Simulation summary

We ran r2SCAN+rVV10 on one Kr atom in hydrogenated a-C containing 36 atom % H (C96H54 supercell) (guest at the transition state, in the ring of 17 C forming one cell's bottleneck, centered 1.51 Å from the nearest atom of the guest-free glass, with a closest Kr–H contact of 2.21 Å) (remark: the glass is a bond-switching model) and found that its krypton partial charge from Bader analysis is 0.02 e, its max. atomic displ. (host atoms) is 0.83 Å and its host strain energy is 1.46 eV.
We ran r2SCAN+rVV10 on one Kr atom in amorphous-phase AlN (at rest in the lowest-energy site of one cell, centered 2.5 Å from the nearest atom of the pristine glass, shortest contact Kr–Al 2.61 Å) (remark: a learned potential made the glass) and found that its krypton partial charge from Bader analysis is -0.13 e, its max. atomic displ. (host atoms) is 0.19 Å and its host strain energy is 0.35 eV.
When one Kr atom in phosphosilicate glass with one P to eight Si (modelled as Si32P4O74) (at one cell's bottleneck, in a ring of 9 Si and 9 O atoms, centred 1.37 Å from the nearest atom of the undisturbed glass, closest contact Kr to O 2.73 Å, at the transition state) is calculated with r2SCAN+rVV10 (remark: the glass is a bond-switching model), the krypton partial charge from Bader analysis is 0.02 e, the max. atomic displ. (host atoms) is 1.99 Å and the host strain energy is 0.97 eV.
When one Kr atom in amorphous sp²-bonded BN (at one cell's bottleneck, in a ring of 6 B and 6 N atoms, centred 1.77 Å from the nearest atom of the undisturbed glass, closest contact Kr to B 2.45 Å, at the transition state) is calculated with r2SCAN+rVV10 (remark: the glass is a bond-switching model), the krypton partial charge from Bader analysis is 0.01 e, the max. atomic displ. (host atoms) is 0.78 Å and the host strain energy is 2.00 eV.
We ran r2SCAN+rVV10 on one Kr atom in amorphous SiO2 with one OH group to six Si (modelled as Si36O75H6) (at one cell's bottleneck, in a ring of 12 Si and 12 O atoms, centred 2.28 Å from the nearest atom of the undisturbed glass, closest contact Kr to O 2.83 Å, at the transition state) (remark: the glass is a bond-switching model) and found that its krypton partial charge from Bader analysis is 0.02 e, its max. atomic displ. (host atoms) is 0.95 Å and its host strain energy is 0.40 eV.
We ran r2SCAN+rVV10 on one Kr atom in amorphous-phase SiO2 (at rest in the lowest-energy site of one cell, centered 3.57 Å from the nearest atom of the pristine glass, shortest contact Kr–O 3.58 Å) (remark: a learned potential made the glass) and found that its krypton partial charge from Bader analysis is 0.01 e, its max. atomic displ. (host atoms) is 0.01 Å and its host strain energy is 0.00 eV.
When one Kr atom in amorphous-phase Si2N2O (at one cell's bottleneck, in a ring of 6 Si, 2 N and 4 O atoms, centred 1.98 Å from the nearest atom of the undisturbed glass, closest contact Kr to N 2.44 Å, at the transition state) is calculated with r2SCAN+rVV10 (remark: a learned potential made the glass), the krypton partial charge from Bader analysis is 0.01 e, the max. atomic displ. (host atoms) is 0.53 Å and the host strain energy is 1.98 eV.
When one Kr atom in hydrogenated amorphous SiCN with 39 atomic percent hydrogen (simulated as Si36N22C28H54) (at rest in the lowest-energy site of one cell, centered 2.97 Å from the nearest atom of the pristine glass, shortest contact Kr–H 2.97 Å) is calculated with r2SCAN+rVV10 (remark: the glass is a bond-switching model), the krypton partial charge from Bader analysis is 0.00 e, the max. atomic displ. (host atoms) is 0.04 Å and the host strain energy is 0.00 eV.
We ran r2SCAN+rVV10 on one Kr atom in amorphous silicon oxycarbide with 9% C and no H (modelled as Si42C10O64) (at one cell's lowest site, centred 3.49 Å from the nearest atom of the undisturbed glass, closest contact Kr to O 3.49 Å, at rest) (remark: the glass is a bond-switching model) and found that its krypton partial charge from Bader analysis is 0.01 e, its max. atomic displ. (host atoms) is 0.01 Å and its host strain energy is 0.00 eV.
When one Kr atom in Si40C44H60 model of a-SiC:H at 42 at% H (single-cell bottleneck, center-to-nearest-atom distance 1.64 Å in the pristine glass, closest approach 2.08 Å between Kr and H, evaluated at the transition state) is calculated with r2SCAN+rVV10 (remark: the glass is a bond-switching model), the krypton partial charge from Bader analysis is 0.00 e, the max. atomic displ. (host atoms) is 1.30 Å and the host strain energy is 0.79 eV.